CrNbN2 in R-3m, at 20 GPa
functional: DFT-PBE
net magnetic moment: 0.42 μB/atom

NiAuP3 in C2/m, monoclinic
functional: DFT-PBE
net magnetic moment: 0.00 μB/atom

Ba2CaOsO6 in Fm-3m, cubic, at 3 gigapascals
functional: LAK
net magnetic moment: 0.00 μB/atom

FeMnSSe in R3m, rhombohedral, biaxially strained by +2.4% in the (10-10) plane
functional: DFT-PBE
net magnetic moment: 1.25 μB/atom

PtMn2 in Immm, on the lattice of PtNi2
functional: DFT (LDA)
net magnetic moment: 0.00 μB/atom

CoPtAgAl in F-43m, on the lattice of RuPtAgAl
functional: AM05
net magnetic moment: 0.21 μB/atom

iron thiochromite in Fd-3m, cubic, under uniaxial strain of +2.4% in the [110] direction
functional: DFT (LDA)
net magnetic moment: 0.29 μB/atom
experiment: unstrained FeCr2S4 (spinel, Fd-3m): saturation moment per atom = 0.227 μB

MnFe2CoB2 in Cm, monoclinic, biaxially strained by -0.8% in the (001) plane
functional: DFT-r2SCAN
net magnetic moment: 1.51 μB/atom

diiron silicide in P63/mmc, hexagonal, in the Fe2Ge lattice
functional: DFT-PBEsol
net magnetic moment: 1.14 μB/atom

Pb2ZrRuO6 in R3m, rhombohedral
functional: DFT-PBEsol
net magnetic moment: 0.20 μB/atom

VSnS4 in P3m1, trigonal, biaxially strained by +0.5% in the (0001) plane
functional: DFT (LDA)
net magnetic moment: 0.17 μB/atom

LaFePtGe2 in I-4m2, tetragonal, biaxially strained by +3% in the (001) plane
functional: DFT-PBE
net magnetic moment: 0.49 μB/atom